DFT results

Within GGA-PBEsol, orthorhombic PbMgO3 (No. 62) (pressurized to 5 GPa) is found to have an enthalpy relative to the R3c phase of 106.5 meV atom⁻¹.
rhombohedral BiScO3 (bismuth scandium oxide) (No. 160) (pressurized to 5 GPa) was studied in r²SCAN, where its enthalpy relative to the R3c phase equals 46.54 meV atom⁻¹.